Within r2SCAN, germanium-doped ZrO2 in the polar Pca2_1 phase, Ge on 6.25% of cation sites ((111) film at -2% biaxial strain, one quasi-random Zr30Ge2O64 cell, uniform polarization reversal with oxygen crossing the cation planes, through Pbcm) (remark: the same calculation in r2SCAN+rVV10 missed its lab check; real films switch at far lower fields) is found to have a forward-switching intrinsic E_c, from the steepest gradient of the energy–polarization path of 16.6 MV/cm and an intrinsic coercive field from the maximum slope of the switching path, backward of 17.6 MV/cm.
Within LDA, polar orthorhombic (Pca21) Hf0.5Zr0.5O2 with La on 6.25% of the cation sites and compensating vacancies on 1.56% of the O sites ((111) film at +2% biaxial strain, one quasi-random Hf15Zr15La2O63 cell, uniform polarization reversal through the tetragonal structure) (remark: the same calculation in r2SCAN+rVV10 missed its lab check; the tetragonal structure is distorted; real films switch at far lower fields) is found to have a forward-switching intrinsic E_c, from the steepest gradient of the energy–polarization path of 7.5 MV/cm and an intrinsic coercive field from the maximum slope of the switching path, backward of 4.4 MV/cm.